Computed values

the gas-phase ligand exchange TaH2(CH3)Cl2 + SiH4 → TaH3Cl2 + SiH3CH3 was studied in ωB97X-D3(BJ), where its Ta-C distance (reacting bond in the first reactant) equals 2.12 Å, its Ta-C Mayer bond order (reacting bond in the first reactant) equals 1.11, its Hirshfeld charge on the Ta in the first reactant equals 0.59 e, its Si-H distance (reacting bond in the second reactant) equals 1.48 Å, its Si-H Mayer bond order (reacting bond in the second reactant) equals 0.96 and its Hirshfeld charge on the Si in the second reactant equals 0.29 e.